[HSE06 ΔSCF on r²SCAN+rVV10 geometries] monoclinic HfO2(001) hydroxylated to 7.6 bridged OH groups/nm², surface Hf atom (bonded to 7 O; 1.3 Å below the adsorbate-free surface's top heavy atom) beside reacted XeF2 (split into Xe (with no bond to the surface) and 2 × F (on Hf)), θ = 0.95 nm⁻² (remark: its lab check passed, but had no case like this; its calibration, in a metal, may not carry over; other products may be lower; less sure for a transition metal in a compound): binding energy E_b of the hafnium 4f7/2 level with respect to the vacuum level of the surface without adsorbates (calibrated to one measured line) = 21.79 eV